Within r2SCAN, MnPd₂PtO₆ (Cmmm, no. 65) (under biaxial strain of +1.5% in the (001) plane) is found to have a lattice parameter along the a axis of 7.235 angstrom, a lattice constant b of 10.08 angstrom, a length of lattice vector c of 3.107 angstrom, a density ρ of 8.194 g cm⁻³, an average nearest-neighbor distance ⟨d_NN⟩ of 2.013 angstrom and a shortest O nearest-neighbour distance of 1.956 angstrom.